Simulation summary

According to DFT-HSE06, Cl on O's site in CaZn3O4 [Cm] (site 2a at 0.31 0 0.29) has a (0/1+) level relative to the valence band maximum of 2.98 eV and a (0/1+) level's depth below the conduction band minimum of 0.04 eV.